Computed values

LAK on r2SCAN geometries predicts that an In atom (bonded to 6 O; 3.26 Å from the defect) at an O vacancy (charge +2; the missing O was bonded to 1 In and 2 Ga; nearest metals Ga at 2.1 Å, In at 2.4 Å, Ga at 2.6 Å, In at 3.3 Å and In at 3.3 Å) in amorphous In-Ga-O with In:Ga = 2:1 (remark: such values missed their lab check, which had only other elements; a learned potential made the glass) has a ¹¹⁵In NMR quadrupolar coupling parameter C_Q of 220 MHz. LAK on r2SCAN geometries predicts that an In atom (bonded to 5 O and 1 H; to 5 O without the defect; 2.00 Å from the defect) at interstitial H (charge -1; as H on metal; nearest metals In at 1.9 Å, In at 2.0 Å, Ga at 2.8 Å, Ga at 3.0 Å and In at 3.5 Å) in amorphous multicomponent oxide with In, Ga and Zn cations in a mole ratio of 3:2:1 (remark: such values missed their lab check, which had only other elements; a learned potential made the glass; the structure isn't a minimum in HSE06; usually not the lowest form at this charge) has a ¹¹⁵In NMR quadrupolar coupling parameter C_Q of -148 MHz. LAK on r2SCAN geometries gives an In atom (bonded to 5 O; 2.68 Å from the defect) at an O vacancy holding two H (charge +2; as one H on metal and a hydroxyl; the missing O was bonded to 1 In, 1 Ga and 1 Zn; nearest metals Zn at 1.9 Å, In at 2.1 Å, Ga at 2.7 Å, Zn at 3.4 Å and Zn at 3.4 Å) in low-density amorphous InGaZnO4 (5.53 g/cm³) (remark: such values missed their lab check, which had only other elements; a learned potential made the glass) a ¹¹⁵In NMR quadrupolar coupling parameter C_Q of 380 MHz. HSE06 on r2SCAN geometries gives an In atom (bonded to 5 O; 3.14 Å from the defect) at an O vacancy holding two H (charge +2; as one H on metal and a hydroxyl; the missing O was bonded to 1 In and 2 Ga; nearest metals Ga at 1.8 Å, In at 2.1 Å, Ga at 2.2 Å, In at 3.3 Å and Ga at 3.6 Å) in amorphous In-Ga-O with In:Ga = 1:2 (remark: such values missed their lab check, which had only other elements; a learned potential made the glass; the structure isn't a minimum in HSE06) a ¹¹⁵In NMR quadrupolar coupling parameter C_Q of -225 MHz. HSE06 on r2SCAN geometries gives an In atom (bonded to 5 O at 2.07 to 2.48 Å) in amorphous multicomponent oxide with In, Ga and Zn cations in a mole ratio of 2:1:1 (defect-free quenched configuration #6) (remark: such values missed their lab check, which had only other elements; a learned potential made the glass; the sign means little, as η is near 1) a ¹¹⁵In NMR quadrupolar coupling parameter C_Q of 240 MHz. LAK on r2SCAN geometries gives an In atom (bonded to 6 O at 2.12 to 2.26 Å) in amorphous In-Ga-Zn oxide (In:Ga:Zn = 2:3:1) (defect-free, quenched sample 2) (remark: such values missed their lab check, which had only other elements; a learned potential made the glass) a ¹¹⁵In NMR quadrupolar coupling parameter C_Q of 120 MHz. HSE06 on r2SCAN geometries predicts that an In atom (bonded to 4 O; to 5 O without the defect; 2.17 Å from the defect) at an O vacancy (charge +2; the missing O was bonded to 1 In and 3 Zn; nearest metals Zn at 1.9 Å, Zn at 2.1 Å, In at 2.2 Å, Zn at 2.5 Å and Zn at 3.6 Å) in amorphous multicomponent oxide with In, Ga and Zn cations in a mole ratio of 1:1:4 (remark: such values missed their lab check, which had only other elements; a learned potential made the glass) has a ¹¹⁵In NMR quadrupolar coupling parameter C_Q of -154 MHz. r²SCAN gives an In atom (bonded to 5 O; to 6 O without the defect; 2.56 Å from the defect) at an O vacancy (charge +2; the missing O was bonded to 2 In and 1 Ga; nearest metals Ga at 2.4 Å, In at 2.6 Å, Ga at 3.2 Å, In at 3.3 Å and Zn at 3.4 Å) in amorphous multicomponent oxide with In, Ga and Zn cations in a mole ratio of 3:1:2 (remark: such values missed their lab check, which had only other elements; a learned potential made the glass; the sign means little, as η is near 1) a ¹¹⁵In NMR quadrupolar coupling parameter C_Q of 173 MHz and an EFG asymmetry parameter η of 0.90. LAK on r2SCAN geometries gives an In atom (bonded to 6 O at 2.14 to 2.34 Å) in amorphous multicomponent oxide with In, Ga and Zn cations in a mole ratio of 5:1:6 (defect-free quenched configuration #3) (remark: such values missed their lab check, which had only other elements; a learned potential made the glass) a ¹¹⁵In NMR quadrupolar coupling parameter C_Q of -43 MHz. r²SCAN gives an In atom (bonded to 5 O at 2.04 to 2.23 Å) in amorphous In-Zn oxide (In:Zn = 2:1) (defect-free, quenched sample 1) (remark: such values missed their lab check, which had only other elements; a learned potential made the glass; the sign means little, as η is near 1) a ¹¹⁵In NMR quadrupolar coupling parameter C_Q of -253 MHz and an EFG asymmetry parameter η of 0.95. LAK on r2SCAN geometries predicts that an In atom (bonded to 5 O; 3.82 Å from the defect) (the lower in coupling of 2 such) at interstitial H (charge -1; as H on metal; nearest metals Zn at 1.7 Å, Zn at 1.7 Å, In at 2.7 Å, In at 3.2 Å and Zn at 3.4 Å) in amorphous multicomponent oxide with In, Ga and Zn cations in a mole ratio of 2:1:2 (remark: such values missed their lab check, which had only other elements; a learned potential made the glass; usually not the lowest form at this charge) has a ¹¹⁵In NMR quadrupolar coupling parameter C_Q of -237 MHz. r²SCAN gives an In atom (with a share of the trapped electrons; neighbours O at 2.14, 2.18 and 2.20 Å; nearest metal In at 2.84 Å; 4.04 Å from the defect) at interstitial H (charge -1; as a hydroxyl; nearest metals Zn at 2.5 Å, Zn at 2.6 Å, Zn at 2.6 Å, In at 2.9 Å and In at 2.9 Å) in amorphous multicomponent oxide with In, Ga and Zn cations in a mole ratio of 5:1:3 (remark: such values missed their lab check, which had only other elements; a learned potential made the glass; metals trap two of the electrons, and in HSE06 such forms are almost never as stable as charge +1; includes a lasting rearrangement of the glass) a ¹¹⁵In NMR quadrupolar coupling parameter C_Q of 319 MHz and an EFG asymmetry parameter η of 0.54. HSE06 on r2SCAN geometries predicts that an In atom (with a share of the trapped electrons; neighbours O at 2.15 and 2.26 Å; nearest metal Ga at 2.87 Å; 3.63 Å from the defect) at an O vacancy holding one H (charge -1; as H on metal; the missing O was bonded to 3 In; nearest metals In at 1.6 Å, In at 2.1 Å, Ga at 3.1 Å, In at 3.5 Å and In at 3.6 Å) in amorphous In-Ga-O with In:Ga = 1:1 (remark: such values missed their lab check, which had only other elements; a learned potential made the glass; it may ionize in a larger cell; metals trap two of the electrons, and in HSE06 such forms are almost never as stable as charge +1) has a ¹¹⁵In NMR quadrupolar coupling parameter C_Q of -410 MHz and an EFG asymmetry parameter η of 0.66. HSE06 on r2SCAN geometries predicts that an In atom (bonded to 5 O; 3.88 Å from the defect) at interstitial H (charge -1; as a hydroxyl; nearest metals Zn at 2.5 Å, In at 2.5 Å, In at 2.5 Å, In at 2.7 Å and Zn at 2.9 Å) in amorphous multicomponent oxide with In, Ga and Zn cations in a mole ratio of 4:2:3 (remark: such values missed their lab check, which had only other elements; a learned potential made the glass; it may ionize in a larger cell; metals trap two of the electrons, and in HSE06 such forms are almost never as stable as charge +1) has a ¹¹⁵In NMR quadrupolar coupling parameter C_Q of 232 MHz. r2SCAN with semicore states gives an In atom (bonded to 6 O at 2.03 to 2.36 Å) in a-In2O3 (defect-free quenched configuration #1) (remark: such values missed their lab check, which had only other elements; a learned potential made the glass) a ¹¹⁵In NMR quadrupolar coupling parameter C_Q of -287 MHz. r²SCAN gives an In atom (bonded to 6 O; 3.61 Å from the defect) at an O vacancy (charge 0; the missing O was bonded to 4 In; nearest metals In at 1.9 Å, In at 2.0 Å, In at 2.6 Å, In at 2.6 Å and In at 3.6 Å) in amorphous In-Ga-Zn oxide (In:Ga:Zn = 3:1:1) (remark: such values missed their lab check, which had only other elements; a learned potential made the glass) a ¹¹⁵In NMR quadrupolar coupling parameter C_Q of -170 MHz and an EFG asymmetry parameter η of 0.89. HSE06 on r2SCAN geometries predicts that an In atom (bonded to 5 O; to 6 O without the defect; 3.71 Å from the defect) at interstitial H (charge -1; as a hydroxyl; nearest metals Ga at 2.4 Å, Ga at 2.5 Å, Ga at 2.9 Å, In at 3.1 Å and Ga at 3.3 Å) in amorphous multicomponent oxide with In, Ga and Zn cations in a mole ratio of 1:4:1 (remark: such values missed their lab check, which had only other elements; a learned potential made the glass; metals trap two of the electrons, and in HSE06 such forms are almost never as stable as charge +1) has a ¹¹⁵In NMR quadrupolar coupling parameter C_Q of 268 MHz. r2SCAN with semicore states gives an In atom (bonded to 6 O at 2.14 to 2.32 Å) in amorphous In-Zn-O with In:Zn = 5:1 (defect-free quenched configuration #2) (remark: such values missed their lab check, which had only other elements; a learned potential made the glass) a ¹¹⁵In NMR quadrupolar coupling parameter C_Q of -139 MHz. HSE06 on r2SCAN geometries gives an In atom (bonded to 5 O; to 4 O without the defect; 3.98 Å from the defect) at interstitial H (charge -1; as H on metal; nearest metals In at 1.8 Å, In at 2.1 Å, Ga at 3.3 Å, Zn at 3.4 Å and In at 3.6 Å) in amorphous multicomponent oxide with In, Ga and Zn cations in a mole ratio of 2:2:1 (remark: such values missed their lab check, which had only other elements; a learned potential made the glass; usually not the lowest form at this charge; the sign means little, as η is near 1) a ¹¹⁵In NMR quadrupolar coupling parameter C_Q of -358 MHz. LAK on r2SCAN geometries predicts that an In atom (bonded to 6 O; 2.76 Å from the defect) at an O vacancy holding two H (charge 0; as two H on metals; the missing O was bonded to 1 In and 2 Ga; nearest metals Ga at 1.9 Å, Ga at 2.0 Å, In at 2.3 Å, In at 3.2 Å and Ga at 3.2 Å) in amorphous In-Ga-O with In:Ga = 3:1 (remark: such values missed their lab check, which had only other elements; a learned potential made the glass) has a ¹¹⁵In NMR quadrupolar coupling parameter C_Q of -201 MHz. r²SCAN gives an In atom (bonded to 5 O at 2.04 to 2.17 Å) in amorphous multicomponent oxide with In, Ga and Zn cations in a mole ratio of 10:1:1 (defect-free quenched configuration #2) (remark: such values missed their lab check, which had only other elements; a learned potential made the glass) a ¹¹⁵In NMR quadrupolar coupling parameter C_Q of 159 MHz and an EFG asymmetry parameter η of 0.68. LAK on r2SCAN geometries predicts that an In atom (bonded to 6 O; 2.68 Å from the defect) at an O vacancy holding two H (charge 0; as two H on metals; the missing O was bonded to 2 Ga and 1 Zn; nearest metals Ga at 1.7 Å, Zn at 2.0 Å, Ga at 2.0 Å, Ga at 3.1 Å and In at 3.4 Å) in amorphous multicomponent oxide with In, Ga and Zn cations in a mole ratio of 1:3:2 (remark: such values missed their lab check, which had only other elements; a learned potential made the glass) has a ¹¹⁵In NMR quadrupolar coupling parameter C_Q of 319 MHz. r²SCAN predicts that an In atom (bonded to 5 O; 3.35 Å from the defect) at an O vacancy (charge +2; the missing O was bonded to 2 Ga and 1 Zn; nearest metals Ga at 1.7 Å, Zn at 1.9 Å, Ga at 1.9 Å, Zn at 3.3 Å and In at 3.3 Å) in amorphous multicomponent oxide with In, Ga and Zn cations in a mole ratio of 1:1:2 (remark: such values missed their lab check, which had only other elements; a learned potential made the glass; the structure isn't a minimum in HSE06; includes a lasting rearrangement of the glass) has a ¹¹⁵In NMR quadrupolar coupling parameter C_Q of -396 MHz and an EFG asymmetry parameter η of 0.29. HSE06 on r2SCAN geometries predicts that an In atom (bonded to 5 O; 3.11 Å from the defect) at an O vacancy (charge 0; the missing O was bonded to 3 In and 1 Zn; nearest metals In at 1.2 Å, Zn at 2.1 Å, In at 2.3 Å, In at 3.1 Å and In at 3.2 Å) in amorphous In-Zn-O with In:Zn = 1:2 (remark: such values missed their lab check, which had only other elements; a learned potential made the glass; the structure isn't a minimum in HSE06) has a ¹¹⁵In NMR quadrupolar coupling parameter C_Q of 196 MHz. HSE06 on r2SCAN geometries gives an In atom (bonded to 5 O; 3.98 Å from the defect) at interstitial H (charge +1; as a hydroxyl; nearest metals Zn at 2.2 Å, Zn at 2.3 Å, In at 2.4 Å, Zn at 2.8 Å and In at 2.9 Å) in amorphous In-Zn-O with In:Zn = 1:1 (remark: such values missed their lab check, which had only other elements; a learned potential made the glass) a ¹¹⁵In NMR quadrupolar coupling parameter C_Q of -314 MHz.